- Pt2Pd2AlZn3 [#42]: PBE (remark: doubtful: it includes the strain energy of another functional's geometry) ΔH_mix relative to PtPdZn2 (Pmmm) and PtPdAl2 (Pmmm) -17.85 meV/atom